Computed values

Crystal	Space group	System	measured	Method	Remark	Highest optical phonon frequency at Γ [cm^-1]
tetragonal GePd2Si	P4mm	-	-	PBEsol	without LO-TO splitting	304
TiO2	P42/nmc	-	TiO2 (rutile, P42/mnm): highest zone-centre phonon 826 cm⁻¹ (Raman-active B2g mode)	vdW-DF-cx	without LO-TO splitting	679
tetragonal AlN4ScY2	P-42m	-	-	PBE	without LO-TO splitting	594
InAlO3	I4/mcm	-	-	SevenNet-0 (machine-learned potential)	without LO-TO splitting	878
orthorhombic BrCl5Rb6	Cmmm	-	-	PET-OMAD-S (machine-learned potential)	without LO-TO splitting	157
trigonal BGaP2	P3m1	-2% uniaxial strain along [0001]	-	PET-MAD-S 1.6 (machine-learned potential)	without LO-TO splitting	744
monoclinic Ge3Si5Sn4	Cm	-	-	PET-OMAD-S (machine-learned potential)	without LO-TO splitting	465
ZrWO2	P-6	-	-	PET-OMat-S (machine-learned potential)	without LO-TO splitting	497
hexagonal NbSe8W3	P-6m2	-	-	r2SCAN+rVV10	without LO-TO splitting	323
FeCoPtNi	Pmmm	-	-	PW91	without LO-TO splitting	234
orthorhombic germanium	Cmcm	-	Ge (diamond, Fd-3m): highest zone-centre phonon 300.7 cm⁻¹ (single crystal, 298 K, Raman scattering)	Tersoff (force field)	without LO-TO splitting	319
ScCr2	P63/mmc	-	-	PBEsol	without LO-TO splitting	308